In experiments on Ta2O5 (phase not stated), the band gap is 4.0 eV (n-type). PBEsol predicts that a (010)-oriented surface of tantala (Ta2O5) [Pmmn] (6.5 Å thick) has a calculated band gap of 1.9 eV.
r2SCAN predicts that a ZrTi2N2O(110) slab [I4mm] (8.7 Å thick) has an electron work function of 2.2 eV.